DFT results

Formula	Case	Functional	Remark	Result
the reaction Ir(CH2CHCH2)(CO)3* + O* → Ir(CH2CHCH2)(CO)2* + CO2* on Ir(100)	-	harmonic transition-state theory on r2SCAN+rVV10//rev-vdW-DF2	the same calculation in rev-vdW-DF2 missed its lab check on barriers; only an estimate, as no saddle converged	200 °C forward rate constant per site at unit coverages, log10(k/s⁻¹) -0.4; 300 °C forward rate constant per site at unit coverages, log10(k/s⁻¹) 2.0; 400 °C forward rate constant per site at unit coverages, log10(k/s⁻¹) 3.7; 300 °C reverse rate constant per site at unit coverages, log10(k/s⁻¹) 5.6
reaction Rh(hfac)(CO)2* → Rh(CF3C(O)CC(CF3)O)(CO)2* + H* on Rh(111) precovered with 0.6 hfac per nm²	1.57 nm² cell, hfac: hexafluoroacetylacetonate	harmonic transition-state theory on optB88-vdW//rev-vdW-DF2	the same calculation in rev-vdW-DF2 missed its lab check on clean surfaces' barriers; may be too fast, as any rise to the separated fragments isn't counted	log10 k_fwd (s⁻¹) at 200 °C -0.2; log10 k_fwd (s⁻¹) at 300 °C 2.3; log10 k_fwd (s⁻¹) at 400 °C 4.0; log10(reaction probability per collision from the gas) at 300 °C, site blocking by the layer ignored 0.0
elementary step NH3* + I* ⟶ NH2* + HI* on I-precovered Mo(321) at 6.3 I per nm²	surface cell area 1.11 nm²	harmonic transition-state theory on r2SCAN+rVV10//rev-vdW-DF2	the same calculation in rev-vdW-DF2 missed its lab check on clean surfaces' barriers	200 °C forward rate constant per site at unit coverages, log10(k/s⁻¹) -7.7; 300 °C forward rate constant per site at unit coverages, log10(k/s⁻¹) -4.2; 400 °C forward rate constant per site at unit coverages, log10(k/s⁻¹) -1.8
elementary step Ru(CH2CHCHCH2)(CO)3* + O* ⟶ Ru(CH2CHCHCH2)(CO)2* + CO2* on O-precovered Ru(0001) at 10.1 O per nm²	surface cell area 1.59 nm²	harmonic transition-state theory on RPBE//rev-vdW-DF2	a ligand is bound by another atom than usual; the barrier may be too high, as the path starts above the reactants' lowest state; the barrier may be too low, as DFT didn't follow the whole path; a lower path may have been missed; may be too fast, as any rise to the separated fragments isn't counted	200 °C forward rate constant per site at unit coverages, log10(k/s⁻¹) 3.5; 300 °C forward rate constant per site at unit coverages, log10(k/s⁻¹) 5.6; 400 °C forward rate constant per site at unit coverages, log10(k/s⁻¹) 7.1